DFT results

formula, symmetry, case, theory, result, measured
CsCl-type CsH, Pm-3m, "temperature: 300, carriers: holes, doping: 19", AMSET in r²SCAN, "μ_h (AMSET, 300 K) 117 cm2/V·s; thermoelectric power from AMSET for 10¹⁹ holes/cm³ at room temperature 181 μV/K; (S²σ)_max for hole doping (AMSET, T = 300 K) 4.5 μW/(cm K²)", -
Mn3GeN, I4/mcm, -, r²SCAN, net magnetic moment μ 0.7 μB/atom, "saturation moment per atom = 0.158 μB (T4 tetragonal, approximate, extrapolated to 0 K and infinite field)"
triclinic FeN4, P-1, -, r²SCAN, mean atomic volume 7 Å3/atom, -
cubic LiZrRuSn, F-43m, -, isotropic Eliashberg theory in PBEsol, superconducting T_c within the isotropic approximation to Eliashberg theory 7.0 K, -
tetragonal Pd5SnAs, P4/mmm, -, r²SCAN, E_form -0.5 eV per atom, -
K2MgH4, I4/mmm, -, r²SCAN+rVV10, theoretical density 1.65 g cm⁻³; E_hull (compound itself excluded from the hull) -5 meV per atom; cohesive energy (E_coh) 2.23 eV per atom, -
trigonal ordered In1.5Al0.5Se2.5S0.5, P31, -, r²SCAN+rVV10, mean atomic volume 27 Å3/atom, -
tetragonal Ra4Hg, I4/m, -, anisotropic Eliashberg theory in PBEsol, T_c obtained by solving the anisotropic Eliashberg equations 0.6 K, -
triclinic Pb3HfSiS7, P-1, -, r²SCAN+rVV10, mean atomic volume 26 Å3/atom, -
orthorhombic NaPb2NdS4, Cmmm, -, r²SCAN+rVV10, E_form -1.4 eV per atom, -
L12 YbTl3, -, -, r²SCAN, net magnetic moment μ 0.0 μB/atom, -
γ-PdCl2, -, -, DD-r²SCANH with spin-orbit coupling, calculated band-gap energy 2.3 eV, -